Within a search for surface states (r2SCAN+rVV10), rhombohedral Tl3BS3 [#160] is found to have a calculated gap at the face of 1.15 eV.